1. Rb3ThF7 [Cm]: r2SCAN with spin–orbit coupling magnitude of the valence-band spin splitting 31 meV, linear spin-splitting coefficient for holes 0.14 eV Å, conduction-band spin splitting 0.00 meV